Computed values

1. zirconium indium germanide Zr₅In₂Ge (space group I4/mmm, No. 139): PET-OMat-S (machine-learned potential) compression modulus 97 GPa
2. intermetallic Ba₂PtCu (space group Amm2, No. 38): GGA-PBEsol compression modulus 32 GPa
3. SrZn2Te3 (space group P-3m1): PET-OMat-S (machine-learned potential) compression modulus 43 GPa
4. NOBr (space group Pnma, No. 62): r²SCAN+D3(BJ) compression modulus 12 GPa
5. gupeiite (Fe₃Si): r2SCAN meta-GGA compression modulus 175 GPa
6. sodium lead lanthanum bromide NaPbLaBr₆ (space group P3, No. 143): PET-MAD-S 1.6 (machine-learned potential) compression modulus 34 GPa
7. scandium indium oxide Sc₃InO₆ (space group R3, No. 146): SevenNet-l3i5 (machine-learned potential) compression modulus 167 GPa
8. LaHfPO₆ (space group P312, No. 149), in the LaHfSbO₆ lattice: GGA-PBEsol compression modulus 84 GPa
9. Cd₂SSe (space group P3m1, No. 156): SevenNet-l3i5 (machine-learned potential) compression modulus 50 GPa
10. intermetallic HfZrFe₄ (space group P3̄m1, No. 164), in the HfTiFe₄ lattice: GGA-PBEsol compression modulus 111 GPa
11. Co4LiIn3 (space group P4/mmm): GGA-PBEsol compression modulus 126 GPa
12. cesium mercury thallium chloride CsHgTlCl₆ (space group P312, No. 149): PET-MAD-S 1.6 (machine-learned potential) compression modulus 15 GPa
13. thallium cadmium lead sulfide Tl₂CdPbS₄ (space group I4̄2m, No. 121): GGA-PBEsol compression modulus 31 GPa
14. Li₂TlAsI₆ (space group R3̄, No. 148): r2SCAN meta-GGA compression modulus 12 GPa
15. TiCdMg2 (space group P4/mmm): GGA-PBEsol (remark: doubtful: differences from other cells or methods may come from unequal k-meshes, smearings or other settings) compression modulus 67 GPa
16. In₂Ga₅As₅Sb₂ (space group R3m, No. 160): SevenNet-0 (machine-learned potential) compression modulus 47 GPa
17. rock salt TiC (space group Fm3̄m, No. 225): GFN1-xTB (tight binding) compression modulus 273 GPa [expt.: bulk modulus = 242 GPa (cubic, polycrystal, 293 K)]
18. intermetallic CaGaSn₄ (space group Immm, No. 71): PET-OMat-S (machine-learned potential) compression modulus 40 GPa
19. zirconium niobium nickel silicide ZrNbNi₂Si₄ (space group P4mm, No. 99): PET-OMat-S (machine-learned potential) compression modulus 146 GPa
20. Ba2SrAlO (space group P4/mmm): MACE-MPA-0 (machine-learned potential) compression modulus 35 GPa
21. intermetallic TaMo₃Ni₂Co₂ (space group Fmm2, No. 42): PET-OMat-S (machine-learned potential) compression modulus 227 GPa
22. strontium tungsten selenide SrW₂Se₆ (space group C2/m, No. 12): PET-MAD-S 1.6 (machine-learned potential) compression modulus 49 GPa
23. intermetallic Nb₃Cu (space group Pm3̄n, No. 223): GGA-PBEsol compression modulus 184 GPa
24. Nb3V2W3 (space group Immm): r2SCAN meta-GGA compression modulus 225 GPa